Computed values

Task: estimate the PBEsol result for cubic Fe (space group Im-3m) (initial structure: Fmmm).
Answer: net magnetic moment 2.17 μB per atom
In the lab, it shows a saturation moment per atom of 2.2 μB (bcc).

Task: estimate the PBE result for tetragonal ScCr4As2 (space group P42/mnm).
Answer: net magnetic moment 0.00 μB per atom

Q: What does r2SCAN give for Fe3Co4Pt (space group Cmmm)?
A: The net magnetic moment is 2.03 μB per atom.

Task: estimate the PBE+U result for CuFeF3 (space group P21/c).
Answer: net magnetic moment 0.00 μB per atom